{"formula": "the reaction CH2C(C)C(CH)CH2* + O* → CH2C(C)C(C)CH2* + OH* on Ru(10-15)", "xc": "rev-vdW-DF2", "C-H distance in the transition state (breaking bond) [Å]": 1.45, "H-O distance in the transition state (forming bond) [Å]": 1.31, "magnitude of the transition state's imaginary frequency (rigid slab) [cm-1]": 1670, "net Bader charge on the adsorbate in the transition state [e]": -1.88, "zero-point correction to the forward barrier [eV]": -0.14}